Calculated properties

With r2SCAN molecular dynamics, we obtain for one impact of a neutral 6.8 eV Xe atom on bare Pt(111) (incident at 30° from the normal, on a line that passes 2.00 Å from Pt at the top and 1.15 Å from Pt at the top, slab at 0 K, depths below the host's highest atom, negative above it) (remark: one trajectory, not a mean) an E_kin of the slab at 160.7 fs of 1.80 eV, an E_kin of the slab at 190.7 fs of 1.56 eV, an E_kin of the slab at 220.7 fs of 1.15 eV, an E_kin of the slab at 280.7 fs of 1.27 eV, an E_kin of the slab at 310.7 fs of 1.58 eV and an E_kin of the slab at 352.7 fs of 1.94 eV.